Task: estimate the LAK on r2SCAN geometries result for an In atom (bonded to 5 O; to 6 O without the defect; 2.61 Å from the defect) at an O vacancy (charge +2; the missing O was bonded to 4 In; nearest metals In at 2.1 Å, In at 2.2 Å, In at 2.4 Å, In at 2.6 Å and In at 3.5 Å) in amorphous In-Ga oxide (In:Ga = 3:1) (remark: such values missed their lab check, which had only other elements; a learned potential made the glass; the structure isn't a minimum in HSE06).
Answer: C_Q(¹¹⁵In) 353 MHz

Q: What does r2SCAN+rVV10 give for a gain peak (mostly the rock of NH2 bonded to N) in the infrared difference spectrum (after less before, reacting groups only, field normal to the surface, 20 cm-1 line width) of the step N-MoF5* + N2H4 → N-MoF4(NHNH2)* + HF (earlier: MoF6 binds at N-H and loses F as HF; one surface proton had also moved) on β-Si3N4(0001) covered with NH2 (6.0 nm⁻²) and NH (6.0 nm⁻²) (cell area 1.5 nm²) (remark: such values missed their lab check in r2SCAN+rVV10; the product may have lower forms)?
A: The harmonic vibrational frequency is 1221 cm-1.

Q: What does r2SCAN+rVV10//rev-vdW-DF2 give for the reaction Ru(CH2CHCH2)2(cod)* → Ru(CH2CHCH2)(cod)* + CH2CHCH2* on Ru(0001) precovered with 7.5 O per nm² (1.59 nm² cell, cod: 1,5-cyclooctadiene) (remark: the same calculation in rev-vdW-DF2 missed its lab check on clean surfaces' barriers; any barrier to entering the layer is left out; the saddle is mainly another motion than the bond's breaking)?
A: The transition-state level on the energy profile, with the gas-phase reactant as zero is -0.49 eV.

Q: What does LAK on r2SCAN geometries give for an O atom (bonded to 3 Ga; 2.61 Å from the defect) at an O vacancy with two H 2.7 and 4.2 Å away (charge +2; as one H on metal and a hydroxyl; the missing O was bonded to 3 Ga; the metals nearest to the vacant site are Ga at 2.0 Å, Ga at 2.1 Å, Ga at 2.4 Å, Ga at 2.8 Å and Ga at 3.4 Å) in amorphous Ga-Zn oxide (Ga:Zn = 5:1) (remark: such values missed their lab check; a learned potential made the glass)?
A: The NQCC C_Q for ¹⁷O is 4.33 MHz.

Q: What does HISS give for C_O in monoclinic O2Zr [P2_1/c] (3-fold Zr-coordinated O site, mean distance 2.09 Å, total magnetic moment 0 μB for q = +6 and 1 μB for q = +5) (remark: it has rearranged away from the named sites; one charge is never the lowest (negative U); an unsure charge correction)?
A: The ΔQ in the one-dimensional configuration coordinate diagram (+6/+5) is 2.49 amu^½ Å and the largest atomic displacement between the +6 and +5 charge states is 0.26 Å.

Task: estimate the r2SCAN+rVV10 result for the short-circuited Ru(0001)/Pca2_1-Hf0.5Zr0.5O2(111)/Ru(0001) heterostructure (6 cation monolayers, chemically ordered alloy, epitaxially strained hcp Ru, ideal abrupt monodomain, nonpolar reference cubic fluorite, Pt substituted for the electrode metal in the plane next to the film at the top interface, P pointing into the top interface) (remark: not checked against measurements).
Answer: E_⊥ in the film (normal to the film plane, negative if opposing P) 1.9 MV/cm

Q: What does r2SCAN+rVV10 give for a shorted capacitor of tetragonal (P4mm) PbTiO3 (001) between Cr(001) electrodes (16 cation planes thick, ending in TiO2 below and PbO above, bcc Cr strained to fit the film, abrupt single-domain model, at the top electrode) (remark: this method missed its lab check; carriers spilled into the film in r2SCAN+rVV10, so barriers and fields reflect a pinned band edge, not the interface; sensitive to the k-mesh; includes any change in the interface's bonding)?
A: The change in electron Schottky barrier height on polarization reversal (P away from minus toward the electrode) is 0.04 eV and the effective screening length λ is 0.002 Å.

Q: What does r²SCAN give for Mn_Ga in ordered Ga0.25Al0.75P [P-43m] (atomically ordered alloy)?
A: The number of unpaired electrons in the +1 charge state is 3, the number of unpaired electrons in the 0 charge state is 4, the number of unpaired electrons in the -1 charge state is 5, the on-site magnetic moment of Mn in the +1 charge state, integrated over the PAW sphere is 3.42 μB, the on-site magnetic moment of Mn in the 0 charge state, integrated over the PAW sphere is 3.82 μB and the on-site magnetic moment of Mn in the -1 charge state, integrated over the PAW sphere is 4.19 μB.